Calculated properties

DFT-r2SCAN gives CdTi(BO3)2 (P63/m) a magnetic moment per atom of 0.00 μB per atom.